DFT results

1. amorphous Ga-Zn oxide (Ga:Zn = 1:1), O atom (bonded to 3 Ga; 2.68 Å from the defect) at interstitial H (charge +1; as a hydroxyl; nearest metals Ga at 2.4 Å, Zn at 2.4 Å, Ga at 2.7 Å, Ga at 2.7 Å and Zn at 2.9 Å): r2SCAN (remark: not checked against measurements; a learned potential made the glass; includes a lasting rearrangement of the glass; without the cell's charged background, about 0.2 eV higher per unit of positive charge; with the core hole its sign may differ) O 1s BE shift (initial state only) vs. mean O BE of the defect-free film 0.08 eV, defect-induced initial-state shift in the O 1s binding energy of the same atom 0.03 eV